Simulation summary

Cs3K2CuP2 (R-3m, #166) / r2SCAN+rVV10 / n-type DOS effective mass 0.91 m_e / electron effective density of states (Nc) at 300 K 2.2e+19 cm⁻³ / ΔE to next CB 0.00 eV / hole effective mass mp* 1.7 m_e / mh* (DOS) 7.4 m_e / 300 K effective density of valence-band states NV 5.1e+20 cm⁻³
Tl3Bi3NpSe8 (R-3m, #166) / r2SCAN+rVV10 / n-type DOS effective mass 0.29 m_e / electron effective density of states (Nc) at 300 K 3.9e+18 cm⁻³ / gap to the next-higher conduction band in the same spin channel 0.11 eV / hole effective mass mp* 0.46 m_e / mh* (DOS) 0.41 m_e / 300 K effective density of valence-band states NV 6.5e+18 cm⁻³
RbAgPuSe3 (Cmcm, #63) / r2SCAN+rVV10 / n-type DOS effective mass 7.2 m_e / electron effective density of states (Nc) at 300 K 4.9e+20 cm⁻³ / gap to the next-higher conduction band in the same spin channel 0.00 eV / hole effective mass mp* 1.8 m_e / mh* (DOS) 2.9 m_e / 300 K effective density of valence-band states NV 1.3e+20 cm⁻³
K2Ca3Si3O10 (C2/c) / DFT-r2SCAN / n-type DOS effective mass 0.46 m_e / electron effective density of states (Nc) at 300 K 7.9e+18 cm⁻³ / ΔE to next CB 1.02 eV / hole effective mass mp* 6.5 m_e / mh* (DOS) 8.2 m_e / 300 K effective density of valence-band states NV 5.9e+20 cm⁻³
UBrCl4 (P-1) / r2SCAN+rVV10 / n-type DOS effective mass 23 m_e / electron effective density of states (Nc) at 300 K 2.7e+21 cm⁻³ / gap to the next-higher conduction band in the same spin channel 0.15 eV / mh* (DOS) 31 m_e / 300 K effective density of valence-band states NV 4.3e+21 cm⁻³ / separation of the two highest valence bands in the VBM spin channel 0.33 eV
Sr2B2S5 (P1, #1) / r2SCAN+rVV10 / n-type DOS effective mass 3.8 m_e / electron effective density of states (Nc) at 300 K 1.9e+20 cm⁻³ / ΔE to next CB 0.73 eV / hole effective mass mp* 1.1 m_e / mh* (DOS) 2.3 m_e / 300 K effective density of valence-band states NV 8.6e+19 cm⁻³
Na3CeU2N6 (C2/m, #12) / DFT-r2SCAN / n-type DOS effective mass 7.6 m_e / electron effective density of states (Nc) at 300 K 5.2e+20 cm⁻³ / gap to the next-higher conduction band in the same spin channel 0.00 eV / hole effective mass mp* 31 m_e / mh* (DOS) 13 m_e / 300 K effective density of valence-band states NV 1.2e+21 cm⁻³
C14H12ClNO2S (P-1, #2) / r2SCAN+rVV10 / n-type DOS effective mass 3.1 m_e / electron effective density of states (Nc) at 300 K 1.4e+20 cm⁻³ / ΔE to next CB 0.22 eV / hole effective mass mp* 10 m_e / mh* (DOS) 6.5 m_e / 300 K effective density of valence-band states NV 4.2e+20 cm⁻³
Tl6Ge2O7 (P-3) / DFT-r2SCAN / n-type DOS effective mass 0.44 m_e / electron effective density of states (Nc) at 300 K 7.4e+18 cm⁻³ / ΔE to next CB 0.25 eV / hole effective mass mp* 1.3 m_e / mh* (DOS) 2.1 m_e / 300 K effective density of valence-band states NV 7.8e+19 cm⁻³
Fr2LiMoBr6 (Fm-3m, #225) / r2SCAN+U+rVV10 / n-type DOS effective mass 0.99 m_e / electron effective density of states (Nc) at 300 K 2.5e+19 cm⁻³ / gap to the next-higher conduction band in the same spin channel 0.30 eV / hole effective mass mp* 2.6 m_e / mh* (DOS) 3.3 m_e / 300 K effective density of valence-band states NV 1.5e+20 cm⁻³
RbLaSeS (R3m, #160) / r2SCAN+rVV10 / n-type DOS effective mass 1.6 m_e / electron effective density of states (Nc) at 300 K 5e+19 cm⁻³ / ΔE to next CB 1.08 eV / hole effective mass mp* 1.3 m_e / mh* (DOS) 2.4 m_e / 300 K effective density of valence-band states NV 9.3e+19 cm⁻³
Ge3O4 (P4_2/mbc, #135) / DFT-r2SCAN / n-type DOS effective mass 0.38 m_e / electron effective density of states (Nc) at 300 K 5.9e+18 cm⁻³ / ΔE to next CB 0.15 eV / hole effective mass mp* 2.1 m_e / mh* (DOS) 5.3 m_e / 300 K effective density of valence-band states NV 3.1e+20 cm⁻³
PtIr2(NH3)10Cl10 (C2/m, #12) / r2SCAN+rVV10 / n-type DOS effective mass 1.4 m_e / electron effective density of states (Nc) at 300 K 4.2e+19 cm⁻³ / ΔE to next CB 0.46 eV / hole effective mass mp* 11 m_e / mh* (DOS) 9.4 m_e / 300 K effective density of valence-band states NV 7.3e+20 cm⁻³
C4H7N3O2 (P21/c) / r2SCAN+rVV10 / n-type DOS effective mass 6.8 m_e / electron effective density of states (Nc) at 300 K 4.5e+20 cm⁻³ / ΔE to next CB 0.00 eV / hole effective mass mp* 4.9 m_e / mh* (DOS) 4.1 m_e / 300 K effective density of valence-band states NV 2.1e+20 cm⁻³
Pr2H2SeS (P-3m1, #164) / DFT-r2SCAN / n-type DOS effective mass 0.55 m_e / electron effective density of states (Nc) at 300 K 1e+19 cm⁻³ / ΔE to next CB 0.00 eV / hole effective mass mp* 0.36 m_e / mh* (DOS) 0.74 m_e / 300 K effective density of valence-band states NV 1.6e+19 cm⁻³
GdTbZn2As2O2 (P4mm, #99) / DFT-r2SCAN / n-type DOS effective mass 0.48 m_e / electron effective density of states (Nc) at 300 K 8.2e+18 cm⁻³ / gap to the next-higher conduction band in the same spin channel 0.04 eV / hole effective mass mp* 0.41 m_e / mh* (DOS) 2.5 m_e / 300 K effective density of valence-band states NV 9.7e+19 cm⁻³